First-principles data

With DFT-LDA, we obtain for a P-on-S substitution (P_S) (site 2 of 3) in trigonal ZrGeS₃Se [#156] (8.33% P doping) a DOS near EF (about ±0.4 eV) of 0.256 states/eV per atom.
Measurements on Fe (fcc, Fm-3m) find an ordered moment of 0.7 μB (for Fe, metastable fcc phase). Calculations on Fe [I4/mmm] with DFT (PBE) yield a DOS near EF (about ±0.4 eV) of 1.277 states/eV per atom and a maximum atom-resolved spin moment of 1.574 Bohr magnetons.
With DFT (PBEsol), we obtain for hexagonal ZrTiInN [#187] a DOS near EF (about ±0.4 eV) of 0.501 states/eV per atom.
Calculations on a neutral vacancy on the Ge sublattice (V_Ge) (site 4 of 4) in monoclinic SnSi₄CGe₄ [#8] (30-site supercell) with BLYP yield a DOS near EF (about ±0.4 eV) of 0.258 states/eV per atom.